Q: What does r²SCAN give for MnRhZn2 (I4/mmm)?
A: The interband ε2 (3 eV) is 14 and the interband ε2 (5 eV) is 6.3.

Q: What does r²SCAN give for Rh4Sn3Bi (Pm)?
A: The interband ε2 (0.5 eV) is 18, the interband ε2 (0.75 eV) is 20, the interband ε2 (1 eV) is 36, the interband ε2 (1.25 eV) is 26, the interband ε2 (1.5 eV) is 23 and the interband ε2 (2 eV) is 16.

Task: estimate the r²SCAN result for Ca2LaAg3 (Cmmm).
Answer: interband ε2 (3 eV) 5.6 and interband ε2 (5 eV) 4.4

Task: estimate the r²SCAN result for CaCu (Pnma).
Answer: interband ε2 (0.5 eV) 62, interband ε2 (0.75 eV) 56, interband ε2 (1 eV) 29, interband ε2 (1.25 eV) 19, interband ε2 (1.5 eV) 16 and interband ε2 (2 eV) 9.8

Q: What does r²SCAN give for Pd8SnP2 (C2/m)?
A: The interband ε2 (3 eV) is 9.2 and the interband ε2 (5 eV) is 6.7.

Q: What does r²SCAN give for Sc2Ir2O7 (Fd-3m)?
A: The interband ε2 (3 eV) is 0.89 and the interband ε2 (5 eV) is 3.6.

Task: estimate the r²SCAN result for MgNi3Si2 (P63/mmc).
Answer: interband ε2 (3 eV) 11 and interband ε2 (5 eV) 7.7

Q: What does r²SCAN+rVV10 give for Mg2In2Bi3 (P-1)?
A: The interband ε2 (0.5 eV) is 71, the interband ε2 (0.75 eV) is 52, the interband ε2 (1 eV) is 40, the interband ε2 (1.25 eV) is 30, the interband ε2 (1.5 eV) is 29 and the interband ε2 (2 eV) is 22.

Task: estimate the r²SCAN result for Ta4Ir5 (I4/mmm).
Answer: interband ε2 (0.5 eV) 33, interband ε2 (0.75 eV) 32, interband ε2 (1 eV) 25, interband ε2 (1.25 eV) 24, interband ε2 (1.5 eV) 25 and interband ε2 (2 eV) 28

Q: What does r²SCAN give for Sr3Ni4Ge4 (I-43m)?
A: The interband ε2 (0.5 eV) is 40, the interband ε2 (0.75 eV) is 44, the interband ε2 (1 eV) is 28, the interband ε2 (1.25 eV) is 34, the interband ε2 (1.5 eV) is 24 and the interband ε2 (2 eV) is 16.

Q: What does r²SCAN give for Y5MgAg4 (P4/mmm)?
A: The interband ε2 (0.5 eV) is 69, the interband ε2 (0.75 eV) is 51, the interband ε2 (1 eV) is 24, the interband ε2 (1.25 eV) is 13, the interband ε2 (1.5 eV) is 10 and the interband ε2 (2 eV) is 9.2.

Task: estimate the r²SCAN result for LaCoNiGe2 (I-4m2).
Answer: interband ε2 (0.5 eV) 31, interband ε2 (0.75 eV) 26, interband ε2 (1 eV) 18, interband ε2 (1.25 eV) 13, interband ε2 (1.5 eV) 13 and interband ε2 (2 eV) 12

Task: estimate the r²SCAN result for Sc3Ag4Si4 (Immm).
Answer: interband ε2 (3 eV) 13 and interband ε2 (5 eV) 8.8

Task: estimate the r²SCAN result for Y3Ir3Ga (Cmcm).
Answer: interband ε2 (0.5 eV) 62, interband ε2 (0.75 eV) 47, interband ε2 (1 eV) 34, interband ε2 (1.25 eV) 29, interband ε2 (1.5 eV) 26 and interband ε2 (2 eV) 16

Q: What does r²SCAN give for Ba3Pd4Ag2 (C2/m)?
A: The interband ε2 (0.5 eV) is 45, the interband ε2 (0.75 eV) is 23, the interband ε2 (1 eV) is 16, the interband ε2 (1.25 eV) is 14, the interband ε2 (1.5 eV) is 15 and the interband ε2 (2 eV) is 12.

Q: What does r²SCAN give for NbRhGa (P-62m)?
A: The interband ε2 (3 eV) is 18 and the interband ε2 (5 eV) is 14.

Q: What does r²SCAN+rVV10 give for Ba2AgGa (R3m)?
A: The interband ε2 (3 eV) is 3.4 and the interband ε2 (5 eV) is 3.3.

Q: What does r²SCAN give for CaIrGe2 (Immm)?
A: The interband ε2 (3 eV) is 9.4 and the interband ε2 (5 eV) is 9.0.

Q: What does r²SCAN give for NbPN3 (Amm2)?
A: The interband ε2 (0.5 eV) is 0.00, the interband ε2 (0.75 eV) is 0.00, the interband ε2 (1 eV) is 0.00, the interband ε2 (1.25 eV) is 0.00, the interband ε2 (1.5 eV) is 0.04 and the interband ε2 (2 eV) is 3.7.

Q: What does r²SCAN give for CaAuZn11 (C2/m)?
A: The interband ε2 (3 eV) is 12 and the interband ε2 (5 eV) is 3.9.

Q: What does r²SCAN give for Hf2GeP (P63/mmc)?
A: The interband ε2 (0.5 eV) is 12, the interband ε2 (0.75 eV) is 13, the interband ε2 (1 eV) is 13, the interband ε2 (1.25 eV) is 16, the interband ε2 (1.5 eV) is 18 and the interband ε2 (2 eV) is 21.

Task: estimate the r²SCAN result for Y4CuSn8 (Pmm2).
Answer: interband ε2 (0.5 eV) 73, interband ε2 (0.75 eV) 46, interband ε2 (1 eV) 33, interband ε2 (1.25 eV) 33, interband ε2 (1.5 eV) 24 and interband ε2 (2 eV) 20

Q: What does r²SCAN give for Zr4Co3Al16 (P4/mmm)?
A: The interband ε2 (0.5 eV) is 46, the interband ε2 (0.75 eV) is 40, the interband ε2 (1 eV) is 38, the interband ε2 (1.25 eV) is 32, the interband ε2 (1.5 eV) is 27 and the interband ε2 (2 eV) is 20.

Task: estimate the r²SCAN result for CaCu3Ga2 (P6/mmm).
Answer: interband ε2 (3 eV) 8.9 and interband ε2 (5 eV) 6.7